DFT results

As measured, SrO (Fm-3m) has an electronic permittivity of 3.3 (rock salt) and a refractive index of 1.87 (at 589.3 nm, 293 K). We ran LDA on rock-salt SrO and found that its mean electronic relative permittivity is 3.899, its long-wavelength refractive index (mean over directions) is 1.974 and its birefringence (extraordinary less ordinary index) is 0.000.
We ran PET-OMat-S (machine-learned potential) on K6OTe2 (P-3m1) (remark: without LO-TO splitting) and found that its highest zone-center phonon frequency is 272 cm-1.
Measurements on SrSi2 (SrSi2 type, P4332) find a band gap of 0.04 eV (thermal gap from carrier density at 180-300 K, Hall carrier density). When SrSi2 (P63/mmc) is calculated with HSE06, the theoretical band gap is 0.00 eV.
When FeCoAl<sub>2</sub> intermetallic (Fm-3m, cubic) (at a pressure of 15 GPa) is calculated with PET-OMAD-S (machine-learned potential) (remark: without LO-TO splitting), the highest zone-center phonon frequency is 408 cm-1.